orthorhombic AlGaNSb [No. 25] / PBEsol / bulk modulus K 76 GPa
tetragonal NbTaSe<sub>5</sub> [No. 107] / PBEsol / density of states N(E) averaged over approximately E<sub>F</sub> ± 0.2 eV 0.527 states/eV per atom
trigonal WMnSb<sub>2</sub> [No. 164], at a pressure of 3 GPa / PBE / cell parameter a 3.920 Å / cell length c 5.951 Å / ρ 10.11 g/cm3 / average nearest-neighbor distance 2.687 Å / shortest Sb–neighbor distance in the first coordination shell 2.664 Å / distance from antimony to the furthest atom in its first coordination sphere 2.755 Å
NiFe [P4/nmm], started as Cmme / EAM (force field) / energy relative to the P4/nmm phase 0.00 meV atom⁻¹
hexagonal MoWSe<sub>4</sub> [No. 187], under biaxial strain of +1.6% in the (0001) plane / GFN1-xTB (tight binding) (remark: doubtful: it relaxed to a cell whose proportions differ from the given one's by over 8%) / frequency of the lowest Γ-point optical mode (negative values denote imaginary frequencies) 18.48 cm-1
hexagonal scandium arsenide [No. 194], wurtzite input cell / PBE (remark: doubtful: it includes the strain energy of another functional's geometry) / formation energy from the elements -1.15 eV atom⁻¹; vs experiment: ScAs (NaCl structure, Fm-3m): formation enthalpy -65.2 kcal/mol
orthorhombic Fe<sub>3</sub>Mn<sub>2</sub> [No. 69], under biaxial strain of -1.2% in the (001) plane / PBEsol / magnetic moment 1.52 μ_B/atom
trigonal NbWHfC<sub>3</sub> [No. 156], keeping the HfWVC<sub>3</sub> lattice / PBE / average nearest-neighbor distance 2.185 Å / average nearest-neighbor distance at the 6-coordinate Nb site 2.200 Å
ZrTiGe2 [Pmn21], on the lattice of ZrTiSi2 / PBE / density of states N(E) averaged over approximately E<sub>F</sub> ± 0.2 eV 0.268 states/eV per atom
monoclinic MoWSi<sub>4</sub> [No. 3] / PET-OMat-S (machine-learned potential) / formation energy from the elements -0.36 eV atom⁻¹
orthorhombic Si<sub>7</sub>C<sub>6</sub>Ge [No. 44], -0.8% uniaxial deformation along [001] / PET-OMat-S (machine-learned potential) / atomic volume 11.5 Å3/atom
monoclinic Si<sub>5</sub>C<sub>3</sub> [No. 6], at a pressure of 6 GPa / PBEsol / atomic volume 11.1 Å3/atom
orthorhombic ZrHfGe<sub>2</sub>O<sub>8</sub> [No. 25], at a pressure of 7.5 GPa / PBE / calculated direct band gap 1.358 eV
tetragonal PbZnPdRu [No. 99], under biaxial strain of +0.8% in the (001) plane / PBEsol / cell parameter a 3.251 Å / cell length c 6.116 Å / ρ 12.33 g/cm3 / average nearest-neighbor distance 2.714 Å / shortest Pd–neighbor distance in the first coordination shell 2.695 Å / distance from palladium to the furthest atom in its first coordination sphere 3.313 Å
cubic molybdenum trisulfide [No. 221] / r²SCAN / calculated energy gap 0.00 eV
monoclinic ZnMg<sub>3</sub>O<sub>4</sub> [No. 15] / PBE / atomic volume 9.7 Å3/atom
rhombohedral Hf<sub>3</sub>N<sub>2</sub> [No. 160] / PET-OMat-S (machine-learned potential) / atomic volume 14.0 Å3/atom
trigonal Ni<sub>2</sub>MgO<sub>3</sub> [No. 164], under biaxial strain of -2% in the (0001) plane / PBEsol (remark: doubtful: the gap is so narrow that the bands may be inverted) / effective mass of electrons 1.04 m_e
orthorhombic sodium ferrate [No. 63], under biaxial strain of -2.4% in the (001) plane / PBEsol / maximum spin magnetic moment on a single atom 1.256 μ_B
monoclinic Ga<sub>3</sub>PAs<sub>2</sub> [No. 9] / GFN1-xTB (tight binding) / ΔE vs. Cm order -1.069 meV atom⁻¹
rhombohedral V<sub>3</sub>Zr<sub>2</sub>Ba<sub>2</sub>O<sub>12</sub> [No. 148] / PET-OMat-S (machine-learned potential) / frequency of the lowest Γ-point optical mode (negative values denote imaginary frequencies) -233.4 cm-1
CdZnS2 [P3m1], +1.5% biaxial strain in the (0001) plane / PBE (remark: without LO-TO splitting) / ω<sub>max</sub>(Γ) 315 cm-1
cubic TiHfMgBaO<sub>6</sub> [No. 216] / PBEsol / atomic volume 12.8 Å3/atom
Tm4Fe3Al16 [P4/mmm] / PBE / atomic volume 17.4 Å3/atom